DFT results

With r2SCAN, we obtain for Sc3TiN4 in #65 a formation enthalpy of -2.1 eV atom⁻¹.
With the study of a defect (r2SCAN, against HSE06's band edges, with one trapped carrier's self-interaction removed), we obtain for Na in an interstitial position in holmium oxyfluoride in #62 a defect formation energy for a midgap Fermi level, minimized over the allowed atomic chemical potentials of 2.83 eV and a Na_i formation energy (EF at midgap, elemental Na reference) of 2.83 eV.
Calculations on BaLaPd2 in #57 with r2SCAN yield an elongation of the equilibrium crystal shape of 1.24, a Wulff shape flatness of 1.13, a largest {hkl} Wulff area fraction of 29 %, a weighted surface energy of the Wulff shape of 0.62 J/m^2, an E_form (5 nm NP) of -0.575 eV atom⁻¹ and a sphericity of the equilibrium crystal shape of 0.91.
With r2SCAN, we obtain for Zr4C3S in #194 a shear modulus of 137 GPa and an E of 333 GPa.
Calculations on a neutral Pd vacancy in BaPdPt2 in #12 with r2SCAN yield a change in total cell magnetization due to one vacancy of 0.00 μB.
Calculations on the (131) surface of Li2HfTe3 in C2/m with r2SCAN+rVV10 yield an E_surf of 0.4 J/m^2.
With r2SCAN, we obtain for the (01-12) surface of Na4Sn2Ge3O12 in R-3c an ionisation energy of 5.9 eV.
Calculations on Sc2Sn3Br12 in #161 with r2SCAN+rVV10 yield a formation enthalpy of -1.3 eV atom⁻¹.
Calculations on Ta3B2C2 in #187 with r2SCAN yield a bulk modulus K of 328 GPa.
With r2SCAN, we obtain for the (103) surface of Ti2Au in #139 a work function of 4.2 eV.
With r2SCAN+rVV10, we obtain for NaTa4Sb2 in #139 a formation enthalpy of -0.2 eV atom⁻¹.
With r2SCAN+U, we obtain for the (011) surface of SrLaNiTaO6 in #7 (remark: may be polar) an E_surf of 1.3 J/m^2.
With r2SCAN, we obtain for CsZr14S12 in #65 a volumetric mass density of 5.27 g/cc, a decomposition energy (negative if stable) of 51 meV per atom, a cohesive energy per atom of 5.89 eV atom⁻¹ and a density of states at the Fermi energy of 0.29 per eV per atom.
With r2SCAN+rVV10, we obtain for half-Heusler TiNiGe an atomic volume of 15 Å^3/atom.
With r2SCAN, we obtain for Mn6Si2B in #189 an atomic volume of 12 Å^3/atom.
In experiments on ZnSe (F-43m), the band gap is 2.69 eV and the band gap is 2.58 eV (298 K, direct). Calculations on zinc-blende ZnSe in F-43m with HSE06 yield a computed direct band gap of 2.47 eV and a computed E_gap with SO coupling of 2.33 eV.
With r2SCAN, we obtain for Hf3Tl2C2 in #166 an atomic volume of 18 Å^3/atom.
With r2SCAN, we obtain for Hf3SiN in Cmcm an atomic volume of 16 Å^3/atom.
With r2SCAN+rVV10, we obtain for the (0001) surface of Y5Zr4N8F2 in #166 an E_surf of 0.3 J/m^2.
With r2SCAN+rVV10, we obtain for the (021) surface of Ba4Zn5As4O3 in #20 an E_surf of 0.8 J/m^2.
With r2SCAN, we obtain for the (11-20) surface of Y7Pd3 in P63mc an E_surf of 1.1 J/m^2.
Calculations on ScReRu2Si4 in P-1 with r2SCAN yield a net magnetic moment μ of 0.0 Bohr magnetons per atom.
With r2SCAN, we obtain for the (01-12) surface of YAgO2 in #166 an ionisation energy of 5.2 eV.
With RPBE, we obtain for the (110) surface of Ta5Sb4 in I4/m an Ead of N using RPBE of -0.12 eV.